formula	symmetry	method	total magnetic moment per atom [μB/atom]
tetragonal PbGeO4	I4_1/a, no. 88	DFT (r2SCAN)	0.0
Cs2ZrSnTe4	P2/m	r²SCAN+rVV10	0.0